| crystal | symmetry | case | lab value | functional | remark | electron affinity [eV] |
|---|---|---|---|---|---|---|
| indium aluminum phosphide (In₂AlP₃) | #36 | (1 1 0) slab, 4.0 Å thin film | - | DFT-r2SCAN | - | 3.36 |
| lead cadmium selenide (PbCdSe₂) | #186 | (101̄0) slab, 3.7 Å thin film | - | rSCAN | - | 3.83 |
| h-BN | #194 | isolated sheet, 1 layer thick | BN (cubic, F-43m): electron affinity = -0.3 eV | HSEsol | - | 0.94 |
| Al₅P₃As₂ | #5 | (1 0 0) slab, 13.2 Å thin film | - | HLE17 | - | 5.28 |
| strontium vanadium zinc fluoride (SrVZnF₆) | #149 | (112̄0) slab, 10.8 Å thin film | - | DFT-r2SCAN | - | 2.50 |
| InAl₃P₃Sb | #160 | (112̄0) slab, 6.1 Å thin film | - | DFT-HSE06 | - | 4.76 |
| pseudobrookite-type Sc₂TiO₅ | - | (0 0 1) slab, 15.0 Å thin film | - | HSE03 | - | 3.58 |
| SiP | #160 | isolated sheet, 4-layer slab | - | DFT-r2SCAN | - | 4.55 |
| wurtzite MgS | - | (112̄0) slab, 6.0 Å thin film | - | TASK | - | 0.83 |
| SrLaAuSTe₂ | #63 | (0 1 0) slab, 21.6 Å thin film | - | DFT (LDA) | - | 3.34 |
| calcium magnesium sulfide (CaMg₂S₃) | #164 | (112̄0) slab, 9.4 Å thin film | - | DFT (LDA) | - | 3.17 |
| calcium thallium bromide (CaTlBr₃) | - | sodium-for-calcium substitution (Na(Ca)) in a sheet, 1 out of 6 | - | DFT-r2SCAN | doubtful | 5.94 |
| Ga2GeSe | I-42d | (110) surface, 6.1 Å film | - | DFT-HSE06 | - | 4.42 |
| sodium bismuth niobium oxide (NaBi₂NbO₆) | #14 | (0 1 0) slab, 12.1 Å thin film | - | r2SCAN+D3(BJ)-ATM | - | 3.01 |
| Tl₅Cl₃Br₂ | #12 | (0 1 0) slab, 4.4 Å thin film | - | vdW-DF2 | - | 2.68 |
| Fr₂AsOF₅ | #107 | (1 0 0) slab, 12.7 Å thin film | - | HISS | - | 1.65 |